Simulation summary

| compound | case | functional | remark | result |
|---|---|---|---|---|
| rutile TiO2/HfO2 (001) superlattice | (m, n) = (5, 1) cation layers, stress σ = 0, space group C2/m | HSE06 on r²SCAN+rVV10 geometries | not checked against measurements; the rutile cell can't hold a distortion that may lower it | calculated VBM–CBM gap 3.58 eV |
| La-doped tetragonal (P42/nmc) Hf0.5Zr0.5O2 with La on 6.25% of cation sites and compensating vacancies on 1.56% of O sites | zero stress, one Hf15Zr15La2O63 special quasirandom structure (SQS) | HSE06 on r²SCAN+rVV10 geometries | not checked against measurements; the tetragonal cell is distorted, and is tetragonal only on average | calculated VBM–CBM gap (counting any defect levels) 5.64 eV |